| crystal | space group | theory | remark | result |
|---|---|---|---|---|
| neodymium iridate pyrochlore | - | r2SCANh | 4f moments left out; the magnetic order is undecided | net magnetization 0.00 Bohr magnetons per atom |
| Fe5Cs4Ge4Si3O24 | P-1, #2 | r2SCAN+U | the magnetic order is undecided | largest site-resolved magnetic moment 3.81 μ_B; spontaneous magnetization 0.00 T; ferromagnetic stabilization energy relative to the lowest competing magnetic order -94 meV per magnetic atom |